Simulation summary

C5FeO5 (space group C2/c), at 3 GPa
functional: rVV10
remark: doubtful
hole conductivity effective mass (directional harmonic mean): 5.102 m_0

TiNbSe (space group P4/nmm)
functional: SOGGA
density of electronic states g(E) within roughly 0.2 eV on either side of the Fermi level: 0.623 states/eV per atom

V2GaGe (space group P63/mmc)
functional: r2SCAN+SOC
average volume per atom: 15.6 Å3/atom

RbBr (space group R3m)
functional: HSE06
crystallographic density Dx: 3.234 g/cm³
average nearest-neighbor distance ⟨dNN⟩: 3.479 Å
cell parameter a: 4.817 Å
unit-cell parameter c: 25.35 Å
mean distance d_avg of the 6 nearest atoms from the Br site: 3.493 Å
expt.: RbBr (Fm-3m): density = 3.35 g/cm³ (single crystal, 300 K)